At the RPBE//r2SCAN+rVV10 level, the reaction Me* → CH2* + H* (ligand's decomposition on a metal; following CH4 → Me* + H) on bare W(110) surface (1.13 nm² cell) (remark: not checked against measurements) shows a net energy change on reaction, ΔE of -0.25 eV and a ΔEr to the product at the lowest-energy site found of -0.37 eV.
According to rev-vdW-DF2, the reaction CCHCC(O)CH2CH2CC* → CCCH2CH2CO* + CCHC* on Ir(100) (remark: not checked against measurements) has a reaction energy with each species adsorbed separately of 0.28 eV.
At the rev-vdW-DF2//r2SCAN+rVV10 level, the etch step (*Si)GeH3 + *Ge-H → *Si + *Ge + GeH4(g) (GeH4 leaving, with a neighbour's H; once the site has reacted with 2 H2) on Si0.5Ge0.5(100)-(2×1), with one H on each dimer atom (at the Ge that starts bonded to H at 1.53, H at 1.53, H at 1.54 and Si at 2.40 Å, whose 2.40 Å bond breaks, 1.22 nm² cell) (remark: not checked against measurements; may include the relief of strain in an etched pit; one random arrangement of the alloy) shows a reaction energy to the adsorbed products, before desorption of 0.82 eV.
According to optB88-vdW//rev-vdW-DF2, cyclo[CCCHCHCHCH]* → cyclo[CCCCHCHCH]* + H* on Rh(100) (remark: not checked against measurements) has a reaction energy with each species adsorbed separately of 1.22 eV.
At the r2SCAN+rVV10//rev-vdW-DF2 level, the reaction Ta(HN(CH3)2)(N(CH3)2)2(NH)* → Ta(N(CH3)2)2(NH)* + HN(CH3)2* on N-terminated ε-TaN(10-11) (remark: this method puts whole depositions too far uphill) shows a reaction energy with each species adsorbed separately of -1.15 eV.
According to HSE06-D3(BJ)//r2SCAN+rVV10 with a ωB97M-V cluster correction, the etch step (*Ge)(*GeH)2Ge• + ClF3(g) → (*Ge)(*GeH)2GeF + ClF2(g) (the dangling bond taking F from ClF3) on H-terminated Ge(110) (one H per surface Ge atom) (1.36 nm² cell) (remark: not checked against measurements; a structure isn't fully relaxed; other bonds change too) has a reaction energy ΔEr (free reactants → free products) of -2.79 eV and an energy required to desorb the volatile reaction product of 2.46 eV.
According to RPBE//rev-vdW-DF2, Al(C2H5)F(a) → AlF(a) + C2H5(a) at the Al-terminated Ni2Al3(10-11) surface (remark: this method puts whole depositions too far uphill) has a reaction energy with each species adsorbed separately of -0.41 eV.
According to rev-vdW-DF2, the reaction H2* + Cl* → HCl* + H* on Ni/Si-terminated NiSi(010) (axes b < a < c) (remark: not checked against measurements) has a reaction energy with each species adsorbed separately of 0.75 eV.
At the r2SCAN+rVV10//rev-vdW-DF2 level, the reaction SiH3CH3* → CH3* + SiH3* on Si-terminated C54-TiSi2(111) precovered with 1.7 C6H6 per nm² (1.82 nm² cell) (remark: not checked against measurements; an adsorbed state may be short-lived) shows a reaction energy with each species adsorbed separately of 0.07 eV.
According to ωB97M-V//r2SCAN+rVV10, the reaction PH2C(CH3)3(g) → PHC(CH3)3* + H* (dissociative adsorption) at the two atoms of one dimer (bare As and bare As) on adsorbate-free GaAs(001)-β2(2×4) (the dimer is a top one, 2.55 nm² cell) (remark: not checked against measurements) has a reaction energy from separated reactants to product of -0.28 eV.
At the RPBE//rev-vdW-DF2 level, the dissociation of adsorbed BBr3 into adsorbed BBr2 and Br on Mo(111) (remark: not checked against measurements) shows a reaction energy with each species adsorbed separately of -0.73 eV.
At the RPBE//rev-vdW-DF2 level, the decomposition Si(CH3)(CHCH2)* → SiCHCH2* + CH3* on θ-CuAl2(101) with Al/Cu termination (remark: not checked against measurements; the surface itself rearranges) shows a reaction energy with each species adsorbed separately of 0.18 eV.
At the HSE06-D3(BJ)//r2SCAN+rVV10 level, the reaction AsH3(g) → AsH2* + H* (dissociative adsorption; AsH2 goes to the As atom and H to the Si atom) at the two atoms of one dimer (bare Si and bare As) on clean Si(001)-2×1 (2.36 nm² cell) (remark: not checked against measurements; its electronic state is in doubt) shows a reaction energy from separated reactants to product of -1.48 eV.
At the rev-vdW-DF2//r2SCAN+rVV10 level, the reaction Mg-O-H* + SiMe3(NMe2) → Mg-O-SiMe3* + HNMe2 (next cycle's ligand exchange; following O-H* + MgCp2 → O-Mg(C5H5)* + CpH and then O-Mg(C5H5)* + H2O → O-Mg(OH)* + CpH; the grafted Mg is bonded to two O and one OH of the surface) on α-cristobalite SiO2(101) with a single-silanol surface concentration of 4.9 × 10¹⁴ cm⁻² (1.63 nm² cell) (remark: not checked against measurements; other bonds change too; the reference surface relaxed to a lower form; the starting fragment isn't quite the equation's) shows a reaction energy after byproduct desorption, relative to the separated reactants of -0.64 eV, a relative energy of the adsorbed product state before desorption (separated reactants = 0) of -1.60 eV and a ΔE for desorption of the volatile product of 0.95 eV.
According to rev-vdW-DF2, the Langmuir–Hinshelwood reaction of H2O* with O* giving 2 OH* on Si/Ti-terminated Ti5Si3(0001) (remark: not checked against measurements; the program warned about an electronic state; an adsorbed atom has sunk below the surface) has a reaction energy with each species adsorbed separately of -0.35 eV.
At the r2SCAN+rVV10 level, the reaction Ge-Se + H2 → Ge-H + H-Se of one molecule with one Ge-Se bond in GeSe with an amorphous structure (at one 2.38 Å bond picked as typical, with the attacked Ge bonded to 2 Se and 2 Ge, and the leaving Se to 2 Ge at an angle of 105° to the bond) (remark: this method missed its lab check on reaction energies; a learned potential made the glass) shows an E(product) − E(empty glass) − E(free molecule) of 1.30 eV.
According to rev-vdW-DF2 on r2SCAN+rVV10 geometries, the reaction P-O + CH3OH → P-OCH3 + H-O of one molecule with one P-O bond in B/P co-doped amorphous silica (3 B and 2 P per 14 Si, Si28B6P4O75 supercell) (at one 1.57 Å bond picked for a low product, with the attacked P bonded to 4 O, and the leaving O to 1 P and 1 Si at an angle of 151° to the bond) (remark: the same calculation in r2SCAN+rVV10 missed its lab check on reaction energies; the glass is a bond-switching model) has an E(product) − E(empty glass) − E(free molecule) of -0.67 eV.
At the RPBE//rev-vdW-DF2 level, the reaction cyclo[C(CH2CH3)(Si)CHCHCHCH]* → (EtCp)* + Si* on Co/Si-terminated CoSi2(110) (remark: not checked against measurements) shows a reaction energy with each species adsorbed separately of 0.22 eV.
At the RPBE//rev-vdW-DF2 level, bond cleavage in SiClN(CH3)2* to yield N(CH3)2* and SiCl* on the Si-terminated HfSi(210) slab (bulk cell with b < c < a) (remark: not checked against measurements) shows a reaction energy with each species adsorbed separately of 0.40 eV.
According to rev-vdW-DF2, dissociation of adsorbed CH3CCHCCH3 into CH3CCHCCH2* and H* on Al-terminated NiAl(100) (remark: not checked against measurements) has a reaction energy with each species adsorbed separately of 0.12 eV.
At the optB88-vdW//rev-vdW-DF2 level, the reaction PtO(MeCp)* → Pt(MeCp)* + O* on Pt(111) (remark: this method puts whole depositions too far uphill; an adsorbate's ring lies on the surface, and has nearly left its metal) shows a reaction energy with each species adsorbed separately of -0.41 eV.
At the r2SCAN+rVV10 level, the etch step *RuF3 + *F → RuF4(g) (the Ru is an adatom, and takes F from the terrace) on RuAl(110) with 4.0 F per nm² on the terrace (1.00 nm² cell) (remark: not checked against measurements; r2SCAN+rVV10's magnetism here may be an artefact) shows a reaction energy to the adsorbed products, before desorption of 1.04 eV.
At the RPBE//rev-vdW-DF2 level, dissociation of adsorbed SiHI2 into SiI2* and H* on Si-terminated Mo5Si3(110) (remark: not checked against measurements) shows a reaction energy with each species adsorbed separately of -0.16 eV.
At the r2SCAN+rVV10//rev-vdW-DF2 level, the reaction COOH* → CO2* + H* on Al/Cu-terminated η2-CuAl(001) (axes b < c < a) (remark: not checked against measurements) shows a reaction energy with each species adsorbed separately of -0.45 eV.
According to RPBE//r2SCAN+rVV10, the etch step (*N)2(*NH)Ti(NH2) + HCl(g) → (*N)2(*NH)TiCl + NH3(g) (HCl replacing NH2; Ti in place of the reacting Si atom) on β-phase Si3N4 (0001) surface functionalized with NH2 at 6.0 groups/nm² and NH at 6.0 groups/nm² (1.50 nm² cell) (remark: not checked against measurements) has a reaction energy ΔEr (free reactants → free products) of -1.33 eV, a relative energy of the adsorbed product state (separated reactants = 0) of -0.95 eV and an energy required to desorb the volatile reaction product of -0.39 eV.
According to RPBE//r2SCAN+rVV10, the etch step Cl(g) → Cl (on its neighbour Si), with none of the surface's bonds parted (the first reaction of Cl• near the Si-Si back bond of (*O)(*Si)(*SiCl)SiCl; O inserted in one of its back bonds) on dimer-reconstructed Si(100)-(2×1) surface with each dimer atom capped by one Cl (1.18 nm² cell) (remark: not checked against measurements; a structure isn't fully relaxed; its electronic state is in doubt; without the halogen atom's spin-orbit coupling) has a reaction energy relative to the separated reactants of -0.85 eV.
At the r2SCAN+rVV10//rev-vdW-DF2 level, the reaction Ti(CH3)2(Cp)* → Ti(CH3)2* + (Cp)* on N/Ti-terminated TiN(100) (remark: this method puts whole depositions too far uphill) shows a reaction energy with each species adsorbed separately of 1.16 eV.
At the PBE0-D3(BJ) on r2SCAN+rVV10 geometries level, the reaction Ga-O + NH3 → Ga-NH2 + H-O of one molecule with one Ga-O bond in InGaZnO4 with an amorphous structure (at one 1.91 Å bond picked for a low transition state, with the attacked Ga bonded to 5 O, and the leaving O to 2 Ga and 1 In at angles of 104° and 105° to the bond) (remark: the same calculation in r2SCAN+rVV10 missed its lab check on reaction energies; a learned potential made the glass; other bonds change too; the search is unsure in glasses with a metal) shows an E(product) − E(empty glass) − E(free molecule) of 0.22 eV.
At the r2SCAN+rVV10//rev-vdW-DF2 level, SiH3Cl* → SiH3* + Cl* on CsCl-type RuSi(110), Ru/Si termination, 3.1 PF3 per nm² precoverage (0.97 nm² cell) (remark: not checked against measurements; it may split as it lands) shows a reaction energy with each species adsorbed separately of 0.12 eV.
According to rev-vdW-DF2, the reaction Al(C2H5)3Cl* + ZrCp2Cl* → Zr(C2H5)Cp2Cl* + Al(C2H5)2Cl* on Al-terminated D023-ZrAl3(110) (remark: this method puts whole depositions too far uphill) has a reaction energy with each species adsorbed separately of 0.07 eV.
At the r2SCAN+rVV10 level, the reaction SiH3* → SiH2* + H* (further dissociation; following SiH3(NiPr2) → SiH3* + NiPr2*; the grafted Si is bonded to one O of the surface) on bare (0001) surface of α-Al2O3 (1.37 nm² cell) (remark: not checked against measurements) shows a net energy change on reaction, ΔE of -0.49 eV and a ΔEr to the product at the lowest-energy site found of -0.94 eV.
According to r2SCAN+rVV10//rev-vdW-DF2, the reaction SiHI2* → SiI2* + H* on Si-terminated Mo3Si(110) precovered with 4.4 Cl per nm² (1.35 nm² cell) (remark: not checked against measurements; the layer rearranges into a higher form than its reference, and a lower one may exist) has a reaction energy with each species adsorbed separately of 0.07 eV.